Compound	Space group	Case	Functional	Remark	Result
an extra Si atom in amorphous Cu50Zr50	-	relaxed from the largest voids, mean over sites	PBEsol on r2SCAN geometries	the same calculation in r2SCAN missed its lab check; a learned potential made the glass; single hops understate the barrier to diffusion	smallest single-jump activation barrier 0.86 eV
gas-phase ion-pair formation e⁻ + BMe2(CH2Ph) → BMe(CH2Ph)⁺ (rearranged) + CH3⁻ + e⁻	-	-	PBE0-D3(BJ)//ωB97X-D3(BJ)	not checked against measurements	thermochemical threshold E$_{th}$(0 K) 10.02 eV
cubic ordered AlSb$_{0.75}$As$_{0.25}$	P-43m	W dopant on an Al site, alloy with ordered site occupancies	r2SCAN+rVV10 with HSE06 band edges	spin-orbit coupling matters here, and is left out; less sure for a partly filled d or f shell	(+1/0) defect level above the top of the valence band 0.80 eV; (+1/0) defect level below the bottom of the conduction band 0.63 eV
4H-carborundum	-	Mg–P complex (Mg$_\text{Si}$–P$_\text{Si}$), 4H polytype, charge 0, spin 1/2, on the quasi-cubic site of Si and the quasi-cubic site of Si, about C1 symmetry, nucleus: Si with 4 C at 1.85 to 1.89 Å, 1.85 Å from the atom with the most spin	PBEsol on HSE06 geometries	-	Voronoi atomic spin population ρ 0.005 electrons
freestanding (110)-oriented rutile TiO$_{2}$ (P42/mnm) film 6 cation layers thick	-	Be-doped on Ti sites in a 2×1 cell, 1 Be and 1 O vacancy per 38 Å² cell, bare, dopants in the middle layers	r2SCAN on r2SCAN+rVV10 geometries	not checked against measurements	solution energy (taking up wurtzite BeO and giving off rutile TiO2) 1.916 eV per Be; absolute difference in vacuum-level step between the doped and undoped films 0.10 eV
CHCHNH(ads) → CHCHN(ads) + H(ads) on Al-terminated Ni$_{2}$Al$_{3}$(10-11)	-	-	harmonic transition-state theory on RPBE//rev-vdW-DF2	-	log10 k$_{fwd}$ (s⁻¹) at 200 °C -4.8; log10 k$_{fwd}$ (s⁻¹) at 300 °C -1.6; log10 k$_{fwd}$ (s⁻¹) at 400 °C 0.6; 300 °C reverse rate constant per site at unit coverages, log10(k/s⁻¹) -0.3
α-cristobalite SiO$_{2}$(101) surface with 4.9 single silanol groups per nm²	-	band of the Si-O stretch of OH bonded to Si (mixed with the motion of the slab's own bonds; the higher in wavenumber of 2 such; one mode per cell) at the reacting site before the step O-HfCl3* + H2O → O-HfCl2(OH)* + HCl (earlier: HfCl4 binds at O-H and loses Cl as HCl), simulation cell of 1.6 nm²	r2SCAN+rVV10	-	mean length of the bonds involved in the stretch 1.612 Å; k$_{∥}$ (Cartesian, interatomic, along the bond) 29.6 eV/Å²; fraction of the band's vibrational character from the assigned motion 76 %
Pmc21 MgZnO$_{2}$ doped with 1.3×10^21 cm^-3 Ce on Zn sites (6.25% substitution)	-	ordered alloy, neutral dopants in a periodic supercell, undoped r2SCAN lattice parameters, without SOC	TASK on r2SCAN geometries	not checked against measurements	shift of the valence band maximum on doping, referenced to the host atomic cores -0.038 eV; Bloch character retained by the valence band edge 89 %; atom-projected weight of Ce at the valence band edge E$_{V}$ 0.0 %; spin splitting at the top of the valence band (E$_{minority}$ − E$_{majority}$) 0.000 eV; CBM energy of the doped crystal relative to the pristine CBM, after alignment at the host cores -0.030 eV; fraction of spectral weight preserved at the conduction band edge 88 %
cubic rhodium monosilicide	P2$_{1}$3	B20 structure, relaxed shear on (001) along [100]	r2SCAN	-	shear-induced dilatation at 17.5% shear strain 1.5 %; shear-induced dilatation at 18.4% shear strain 1.6 %; shear-induced dilatation at 19.2% shear strain 1.8 %; shear-induced dilatation at 21% shear strain 2.0 %
single H trapped at an O vacancy in amorphous In–Nb–O with an In:Nb cation ratio of 5:1	-	site average	HISS	a learned potential made the glass; not checked against measurements	H incorporation energy per atom in the vacancy, referenced to H$_{2}$ gas, charge 0 when empty and +1 when filled, Fermi level at the CBM (negative is favorable) -0.01 eV; H incorporation energy per atom in the vacancy, referenced to H$_{2}$ gas, charge +2 when empty and +1 when filled, Fermi level at the CBM (negative is favorable) -0.48 eV
amorphous gallium-zinc oxide (1:5 Ga:Zn)	-	Ga atom (bonded to 4 O; 3.85 Å from the defect) at an O vacancy holding one H (charge +1; as H on metal; the missing O was bonded to 1 Ga and 3 Zn; nearest metals Ga at 1.8 Å, Zn at 2.1 Å, Zn at 2.6 Å, Zn at 2.8 Å and Ga at 3.2 Å)	r2SCAN	such values missed their lab check; a learned potential made the glass	⁷¹Ga NMR quadrupolar coupling parameter C_Q 33.8 MHz; quadrupolar asymmetry parameter η$_{Q}$ 0.67
the aqueous cleavage of the Ge-H bond of Ge(GeH3)3-H (a cluster model of germanium) by OH⁻ with N(CH3)4⁺	-	3 further explicit waters, etchant at 1 mol/L, its parts already together, direct path with no adduct	ωB97M-V/SMD//B3LYP-D4	this method missed its lab check; no saddle was found, so a constrained structure stands in for it	electronic energy of TS1 relative to separated reactants, Ge–O forming and Ge–H breaking 65.5 kJ/mol
rutile titania	P4$_{2}$/mnm	F–Mg complex (F$_\text{O}$–Mg$_\text{Ti}$), charge -1, atom: F with 1 Mg at 2.01 Å, 2 Ti at 2.09 to 2.11 Å and 1 O at 2.59 Å, part of the defect	r2SCAN	-	ground-state q$_{Bader}$(F) -0.80 e
amorphous indium-zinc oxide (1:5 In:Zn)	-	Zn atom (bonded to 4 O; 3.52 Å from the defect) at an O vacancy (charge 0; the missing O was bonded to 1 In and 3 Zn; nearest metals In at 2.1 Å, Zn at 2.2 Å, Zn at 2.5 Å, Zn at 2.7 Å and Zn at 3.1 Å)	r2SCAN	not checked against measurements; a learned potential made the glass; it may ionize in a larger cell; with the core hole its sign may differ	initial-state ΔBE(Zn 1s) vs. the Zn mean in the defect-free film 0.22 eV; initial-state ΔBE(Zn 1s) vs. the same atom without the defect 0.03 eV
gas-phase oxygen transfer Mo(EtCp)2 + N2O → MoO(EtCp)2 + N2	-	-	r2SCAN-D4//ωB97X-D3(BJ)	the same calculation in ωB97M-V missed its lab check on activation energies; a far lower saddle may exist	enthalpy of the singlet transition state relative to the separated reactants at 298 K -110.9 kJ/mol
short-circuited Pt(111)/wurtzite Al$_{0.67}$Sc$_{0.33}$N(0001)/Pt(111) capacitor	-	8 cation planes thick, ordered alloy with zigzag chains of the rarer cation, fcc Pt strained to fit the film, single domain, with 1/3 O added for each outermost cation at its top interface, polarized toward the top interface	r2SCAN+rVV10	not checked against measurements; an interface reacted	out-of-plane polarisation at the film centre normalised to the bulk value 95 %
bare Al(111) substrate	-	ordered monolayer of the amine C4H11N (R-NH2 → RNH2*, R = butyl), molecular coverage 4.15 nm⁻², 2 per periodic cell	BEEF-vdW on rev-vdW-DF2 geometries	not checked against measurements; a thicker slab binds a little more weakly	energy of reaction per attached molecule starting from the unfunctionalised substrate and the gas (negative if downhill) -0.67 eV
non-crystalline In–Ga–Zn oxide with [In]:[Ga]:[Zn] = 1:3:6	-	O atom (bonded to 4 Zn; 2.19 Å from the defect) at an O vacancy with one H 3.6 Å away (charge -1; as H on metal; the missing O was bonded to 4 Zn; the metals nearest to the vacant site are Zn at 1.6 Å, In at 1.6 Å, Zn at 1.9 Å, Zn at 3.3 Å and Zn at 3.5 Å)	r2SCAN	not checked against measurements; a learned potential made the glass; metals trap two of the electrons, and in HSE06 such forms are almost never as stable as charge +1; without the cell's charged background, about 0.2 eV higher per unit of positive charge; with the core hole its sign may differ	initial-state ΔBE(O 1s) vs. the O mean in the defect-free film -0.16 eV; initial-state ΔBE(O 1s) vs. the same atom without the defect -0.32 eV
BH$_{2}$(ads) on N(CH$_{3}$)$_{2}$-precovered Mo(321) with a N(CH$_{3}$)$_{2}$ areal density of 3.6 × 10^14 cm⁻²	-	A = 1.11 nm²	r2SCAN+rVV10//rev-vdW-DF2	the same calculation in rev-vdW-DF2 missed its lab check on clean surfaces; the layer rearranges into a higher form than its reference, and a lower one may exist	ΔE$_{form}$ (ref. BH$_{3}$(g) and H$_{2}$(g)) -2.64 eV; shift in adsorption energy vs. the clean surface (positive if weaker) 0.32 eV
Nb self-diffusion along the Σ5 (310)[001] symmetric tilt grain boundary in bcc Nb	-	-	RPBE	the same calculation in r2SCAN missed its lab check; may depend on the cell's width	activation enthalpy of diffusion in the [1-30] direction, including any defect formation enthalpy 1.31 eV; activation energy difference relative to bulk diffusion, along the easiest direction -2.82 eV
bimolecular gas-phase exchange HfI$_{4}$ + BCl$_{3}$ → HfClI$_{3}$ + BCl$_{2}$I	-	-	PBE0-D3(BJ)//ωB97X-D3(BJ)	not checked against measurements	298 K enthalpy of the transition structure for elementary step 1 of 2 on the singlet PES relative to infinitely separated reactants 9.1 kJ/mol
amorphous InGaZnO4 (cooled at 3 K/ps)	-	In atom (bonded to 6 O; 3.37 Å from the defect) at interstitial H (charge +1; as a hydroxyl; nearest metals Ga at 2.5 Å, In at 2.7 Å, Ga at 2.9 Å, In at 3.1 Å and Zn at 3.1 Å)	LAK on r2SCAN geometries	such values missed their lab check, which had only other elements; a learned potential made the glass	¹¹⁵In quadrupolar coupling constant C_Q -226 MHz
non-crystalline In–Ga–Zn oxide with [In]:[Ga]:[Zn] = 2:1:3	-	O atom (bonded to 2 In and 2 Zn; 3.00 Å from the defect) at an O vacancy holding one H (charge -1; as H on metal; the missing O was bonded to 1 In, 1 Ga and 1 Zn; nearest metals Zn at 1.7 Å, Ga at 1.7 Å, In at 2.3 Å, In at 2.8 Å and Zn at 3.2 Å)	HSE06 on r2SCAN geometries	such values missed their lab check; a learned potential made the glass; it may ionize in a larger cell; metals trap two of the electrons, and in HSE06 such forms are almost never as stable as charge +1	nuclear quadrupole coupling constant C_Q of ¹⁷O -3.30 MHz
hydroxyl-terminated α-Al$_{2}$O$_{3}$(0001) (15.3 μ-OH/nm²)	-	band of the bend of OH bonded to two Al and Ru (the 2nd highest in wavenumber of 3 such; one mode per cell) at the reacting site after the step O-H* + RuCp2 → O-Ru(C5H5)* + CpH, simulation cell of 1.4 nm²	rev-vdW-DF2	not checked against measurements; the product may have lower forms	I$_{IR}$ per cell (E ⊥ surface) 17 km/mol
non-crystalline In–Ga–Zn oxide with [In]:[Ga]:[Zn] = 2:1:2	-	O atom (bonded to 1 In and 3 Zn; 3.28 Å from the defect) at an O vacancy (charge 0; the missing O was bonded to 1 In, 1 Ga and 1 Zn; nearest metals Ga at 1.7 Å, Zn at 1.8 Å, Zn at 2.6 Å, In at 2.9 Å and Ga at 3.7 Å)	LAK on r2SCAN geometries	such values missed their lab check; a learned potential made the glass	nuclear quadrupole coupling constant C_Q of ¹⁷O -2.60 MHz
amorphous In$_{3}$GaZn$_{2}$O$_{8}$ capped with amorphous HfO$_{2}$	-	interstitial O (charge -2; 0.7 Å into the amorphous HfO2 from the interface; nearest its centre are O at 0.0 Å, Zn at 2.0 Å and Hf at 2.1 Å) in a stack	PBEsol on HSE06 geometries	atoms' shifts narrowly missed their lab check; one small model of the interface; includes a wider rearrangement of the stack	initial-state contribution to the defect-induced O 1s binding-energy shift ΔE$_{B}$, averaged over 2 atoms at a distance of 2.9 Å from the defect center -0.43 eV; defect-induced O 1s BE shift in the initial-state approximation (one atom, 3.0 Å from the defect center) -0.18 eV; defect-induced O 1s BE shift in the initial-state approximation (one atom, 3.1 Å from the defect center) -0.42 eV; defect-induced In 3d BE shift in the initial-state approximation (one atom, 3.2 Å from the defect center) -0.39 eV; defect-induced O 1s BE shift in the initial-state approximation (one atom, 3.3 Å from the defect center) -0.57 eV; defect-induced initial-state O 1s binding-energy shift for one atom 3.4 Å from the defect center (lower-valued of 2 site types at that distance) -0.55 eV
bare AlN(10-10)	-	C atom (bonded to O and W; C-O 1.21 Å, C-W 1.95 Å; one of 2 alike) of intact adsorbed W(CO)6, coverage 1.08 per nm²	r2SCAN ΔSCF on r2SCAN+rVV10 geometries	its lab check passed, but had no case like this; at best metastable, as a reacted form is lower; a bond of the surface opens; less sure, as electrons probably drifted into a level that the hole pulls down	C 1s core-level binding energy (CLBE, from the surface's pre-adsorption vacuum level, aligned to one measured peak) 290.65 eV
Ga$_{2}$O$_{3}$ in the amorphous phase	-	O atom (bonded to 3 Ga; 2.81 Å from the defect) at an O vacancy holding two H (charge 0; as two H on metals; the missing O was bonded to 3 Ga; nearest metals Ga at 1.7 Å, Ga at 2.1 Å, Ga at 2.9 Å, Ga at 3.2 Å and Ga at 3.5 Å)	r2SCAN	not checked against measurements; a learned potential made the glass; with the core hole its sign may differ	initial-state ΔBE(O 1s) vs. the O mean in the defect-free film 0.46 eV; initial-state ΔBE(O 1s) vs. the same atom without the defect -0.03 eV
fragmentation of gaseous BCl$_{2}$(NiPr$_{2}$) into BCl$_{2}$ and NiPr$_{2}$⁻ upon electron capture	-	-	PBE0-D3(BJ)//ωB97X-D3(BJ)	not checked against measurements	thermochemical threshold E$_{th}$(0 K) 4.41 eV
β-Si$_{3}$N$_{4}$(0001) with respective NH$_{2}$ and NH surface densities of 6.0 and 6.0 nm⁻²	-	reaction Al-N-H* + BCl3 → Al-N-BCl2* + HCl (next cycle's ligand exchange; following N-H* + AlMe3 → N-AlMe2* + CH4 and then N-AlMe2* + NH3 → N-AlMe(NH2)* + CH4 and then N-AlMe(NH2)* + NH3 → N-Al(NH2)2* + CH4; the grafted Al is bonded to one N and two NH2 of the surface), simulation cell of area 1.50 nm²	RPBE//r2SCAN+rVV10	r2SCAN+rVV10 missed its lab check on barriers	energy barrier relative to the adsorbed reactants 0.84 eV; E$_{TS}$ relative to the separated reactants -0.37 eV; activation barrier for the reverse reaction, starting from the adsorbed products 0.06 eV; overall energy barrier including desorption (largest rise from any state to a subsequent one) 0.84 eV
bare Cu(100)	-	ordered monolayer of the thiol C11H22S (R-SH → RS* + ½ H2, R = undec-10-enyl), 3.94 molecules per nm², 1 per cell	BEEF-vdW on rev-vdW-DF2 geometries	not checked against measurements; without the metal adatoms that real thiolates bind	energy of reaction per attached molecule starting from the unfunctionalised substrate and the gas (negative if downhill) -1.71 eV
aqueous-phase scission of the titanium–oxygen bond in Ti(OH)$_{3}$-OTi(OH)$_{3}$ (a molecular model for TiO$_{2}$) by HCl	-	reactants plus 3 explicit H2O, preformed etchant complex conc. 1 M, incoming group attaches to the metal first	PBE0-D3(BJ)/SMD//B3LYP-D4	this method missed its lab check; the change with temperature is unreliable; the metal has fewer neighbors than in many solids, so may react far more easily than its film; the metal may hold too few waters; ωB97M-V's barriers on metals are below measured ones; forms with a further bridge, which can be much lower, were left out	log10 of the Eyring rate constant per bond (s⁻¹) at 80 °C and 1 M preassociated etchant 4.0